Within HSE06 (partly with r2SCAN force constants) + T-matrix and Boltzmann transport, a Mg dopant on a Si site in 4H-SiC [P6₃mc] (4H, Si(k) site, q = -2, defect concentration 1×10²⁰ cm⁻³, free-carrier scattering neglected) (remark: the same calculation in r2SCAN missed its lab check on dopants that give free carriers) is found to have a mean phonon-defect scattering rate τ⁻¹ at 2 THz from the mass perturbation VM alone of 0.0013 ns⁻¹, a mean phonon-defect scattering rate τ⁻¹ at 3 THz from the mass perturbation VM alone of 0.0067 ns⁻¹, a mean phonon-defect scattering rate τ⁻¹ at 4 THz from the mass perturbation VM alone of 0.022 ns⁻¹, a mean phonon-defect scattering rate τ⁻¹ at 6 THz from the mass perturbation VM alone of 0.13 ns⁻¹, a mean phonon-defect scattering rate τ⁻¹ at 8 THz from the mass perturbation VM alone of 0.75 ns⁻¹ and a mean phonon-defect scattering rate τ⁻¹ at 12 THz from the mass perturbation VM alone of 4.1 ns⁻¹.